DFT results

According to MACE-MPA-0 (machine-learned potential), LaAgSTe in P21/c (+0.8% biaxial strain in the (010) plane) has a V/N of 26.0 Å^3/atom.
At the revPBE level, TiPtPd2Si4 in Pm, no. 6 (10 GPa) shows a V/N of 14.4 Å^3/atom.
At the PBE+D3(BJ) level, WSSe in Pm (-3.6% biaxial strain in the (001) plane) shows a lowest ω_opt(Γ) (< 0 if imaginary) of 29.35 cm⁻¹.
According to r²SCAN+rVV10, InGaAl2N4 in Cm, no. 8 (remark: doubtful: it includes the strain energy of another functional's geometry) has a formation energy per atom of -1.01 eV per atom.